Simulation summary

Crystal	Case	Theory	Remark	IIR per cell (E ⊥ surface) [km/mol]
α-cristobalite SiO2(101) with 4.9 single silanols per nm²	band of the Si-O stretch of OH bonded to Si (mixed with the motion of the slab's own bonds; the lower in wavenumber of 2 such; one mode per cell) at the reacting site before the step O-HfCl3* + MeNH2 → O-HfCl2(NHMe)* + HCl (earlier: HfCl4 binds at O-H and loses Cl as HCl), 1.6 nm² cell	PBEsol	not checked against measurements	80